Crystal & System & Functional & Remark & Result \\
\hline
elementary step CH3Cl* + * → CH3* + Cl* on Ni2Al3(10-11) with Al termination & - & r2SCAN+rVV10//rev-vdW-DF2 & not checked against measurements & ΔEr (each adsorbed species calculated separately) -2.82 eV \\
amorphous In-Ga-Zn oxide (In:Ga:Zn = 1:3:6) & Zn atom (bonded to 4 O; to 3 O without the defect; 3.88 Å from the defect) at an O vacancy with one H 2.9 Å away (charge -1; as H on metal; the missing O was bonded to 1 Ga and 2 Zn; the metals nearest to the vacant site are Ga at 1.5 Å, Zn at 1.7 Å, Zn at 1.8 Å, Zn at 2.7 Å and Ga at 3.3 Å) & r2SCAN meta-GGA & not checked against measurements; a learned potential made the glass; metals trap two of the electrons, and in HSE06 such forms are almost never as stable as charge +1; without the cell's charged background, about 0.2 eV higher per unit of positive charge; with the core hole its sign may differ & initial-state Zn 1s core-level binding energy shift relative to the Zn average in the defect-free film -0.27 eV; initial-state ΔBE(Zn 1s) vs. the same atom without the defect -0.71 eV \\